Calculated properties

According to r2SCAN, Ta$_{2}$PtBe$_{2}$(310) surface (space group P4/mbm) has a surface energy of 3.22 J/m2.
At the r2SCAN level, Pd$_{2}$Se$_{3}$(001) surface (space group Pmmn) shows a surface energy of 0.04 J/m2.
According to r2SCAN+rVV10, SrPtIn(112) surface (space group Pnma) has a surface energy of 0.99 J/m2.
At the r2SCAN level, the (100) surface of RbGaI3 (space group P21/c) shows a surface energy of 0.07 J/m2.